Calculated properties

monoclinic SrMg3(P2O7)2 in P2_1/c, #14 by r2SCAN + SOC => VB spin splitting 0.00 meV, valence-band linear Rashba/Dresselhaus spin-splitting coefficient 0.00 eV Å, conduction-electron spin splitting 0.00 meV, conduction band spin splitting parameter αc 0.00 eV Å
orthorhombic Sr2GaSbSe5 in Cmc2_1, #36 by r2SCAN + SOC => VB spin splitting 14 meV, conduction-electron spin splitting 0.00 meV, conduction band spin splitting parameter αc 0.19 eV Å